With harmonic transition-state theory on optB88-vdW//rev-vdW-DF2, we obtain for the surface reaction RhH(PF₃)₄(ads) → RhH(PF₃)₃(ads) + PF₃(ads) on Rh(111) at an initial PF₃ coverage of 1.9 nm⁻² (cell cross-section 1.57 nm^2) (remark: the same calculation in rev-vdW-DF2 missed its lab check on clean surfaces' barriers; may be too fast, as any rise to the separated fragments isn't counted) a lg(k_fwd/s⁻¹) at 200 °C of 12.2, a lg(k_fwd/s⁻¹) at 300 °C of 12.3, a lg(k_fwd/s⁻¹) at 400 °C of 12.3 and a log10 of the probability of reaction per impinging gas molecule at 300 °C, provided the layer does not block it of 0.0. With harmonic transition-state theory on rev-vdW-DF2, we obtain for the CH₃CH(CH₃)OH* → CH₃CH(CH₃)O* + H* step on the (0001) facet of Ru precovered with 2.9 TMM per nm² (1.02 nm² cell, tmm: trimethylenemethane) (remark: this method missed its lab check on clean surfaces' barriers; may be too fast, as any rise to the separated fragments isn't counted) a lg(k_fwd/s⁻¹) at 200 °C of 3.2, a lg(k_fwd/s⁻¹) at 300 °C of 4.5, a lg(k_fwd/s⁻¹) at 400 °C of 5.4 and a log10 of the probability of reaction per impinging gas molecule at 300 °C, provided the layer does not block it of -8.5.